Computed values

0°-twist heterobilayer with CdCl2 above GaSe shifted laterally from AbbA BcA to AbbA CaB stacking, anion positions in capital letters, lowest plane first, strained to remove the lattice mismatch / LDA (remark: not checked against measurements; the LDA lacks long-range dispersion) / interlayer binding energy (in AbbA CaB stacking): 7.77 meV/Å²
a parallel bilayer of boron phosphide sliding from Ab Bc to Ab Ca stacking, sites lettered from the bottom, anions in capitals / rev-vdW-DF2 (remark: not checked against measurements; this method probably binds layers somewhat too strongly) / interlayer binding energy: 19.56 meV/Å² / energy barrier to lateral sliding of the layers: 10.54 meV per unit cell / barrier height per unit area along the sliding path: 1.181 meV/Å²
SnSSe (Se-Sn-S from the bottom) on HfSe2 bilayer sliding from AbC AbC to AbC BcA stacking, anion positions in capital letters, lowest plane first, strained to remove the lattice mismatch / optB86b-vdW (remark: not checked against measurements; sensitive to the choice of valence shells) / interlayer binding energy (AbC AbC stacking): 21.60 meV/Å² / sliding energy barrier from AbC AbC stacking: 24.01 meV per unit cell / E_b per area for sliding from AbC AbC stacking order: 1.982 meV/Å² / sliding activation energy out of AbC BcA stacking: 7.27 meV per unit cell / maximum restoring shear stress for interlayer sliding away from AbC AbC stacking: 390 MPa
AbbA–BccB–CbbC–BaaB-stacked 4L GaS, sites labeled bottom to top, uppercase for anions and lowercase for cations / r2SCAN+rVV10 (remark: not checked against measurements) / per-interface interlayer cohesive energy: 15.58 meV/Å² / electrostatic potential step Δφ across the slab (vacuum above minus below): -20.3 mV / out-of-plane 2D polarization (positive upward): -0.180 pC/m
a 5-layer stack of BN in Ab Ba Ac Ba Ab stacking, sites lettered from the bottom, anions in capitals / optB86b-vdW (remark: not checked against measurements; this method probably binds layers somewhat too strongly) / per-interface interlayer cohesive energy: 25.47 meV/Å²
GaSe-type In2SSe homobilayer with Se-terminated inner faces, S-terminated outer faces and In pairs mid-layer, sliding from the AbbA BccB to the AbbA CaaC stacking, sites labeled bottom to top, uppercase for anions and lowercase for cations / LDA (remark: not checked against measurements; the LDA lacks long-range dispersion) / interlayer binding energy: 10.15 meV/Å²
3L WS2/MoS2/WS2 (AbA BcB CaC, bottom → top), anion positions in capital letters, lowest plane first, strained to remove the lattice mismatch / optB86b-vdW (remark: not checked against measurements; this method probably binds layers somewhat too strongly) / per-interface interlayer cohesive energy: 25.13 meV/Å²
a stack of α-In2Se3 (fourfold side down), α-In2Se3 (fourfold side down) and α-In2Se3 (fourfold side up) (bottom to top) in AbBcA BaAcB AcBbA stacking, sites lettered from the bottom, anions in capitals / rev-vdW-DF2 (remark: not checked against measurements; rough, as the gap is nearly or fully closed; sensitive to the choice of valence shells) / per-interface interlayer cohesive energy: 17.50 meV/Å²
bilayer of GaSe-type Ga2SSe (Se-Ga-Ga-S from the bottom) on GaS sliding from AbbA BccB to AbbA CaaC stacking, anion positions in capital letters, lowest plane first, strained to remove the lattice mismatch / r2SCAN+rVV10 (remark: not checked against measurements) / interlayer binding energy (in AbbA CaaC stacking): 15.25 meV/Å² / sliding barrier (out of AbbA CaaC stacking): 13.45 meV per unit cell / sliding barrier per area (out of AbbA CaaC stacking): 1.187 meV/Å² / sliding barrier (out of AbbA BccB stacking): 11.49 meV per unit cell
InSe/Ga2Te3 heterobilayer with polar α-In2Se3-type Ga2Te3, 1x1 on 1x1, misfit strain in the polar layer, its P away from InSe, 6-coordinate side at the interface / optB86b-vdW (remark: not checked against measurements; rough, as the gap is nearly or fully closed; sensitive to the choice of valence shells) / interlayer binding energy: 20.25 meV/Å² / interlayer gap Δz between the interfacial atomic planes: 3.120 Å
5-layer WS2 stack with AbA CaC AbA BaB AcA stacking, sites labeled bottom to top, uppercase for anions and lowercase for cations / optB86b-vdW (remark: not checked against measurements; this method probably binds layers somewhat too strongly) / per-interface interlayer cohesive energy: 25.17 meV/Å²
a bilayer of BiTeI (Te-Bi-I from the bottom) on BiTeI (I-Bi-Te from the bottom) sliding from AcB CaB to AcB AbC stacking, sites lettered from the bottom, anions in capitals / LDA (remark: not checked against measurements; the LDA lacks long-range dispersion) / interlayer binding energy: 14.22 meV/Å²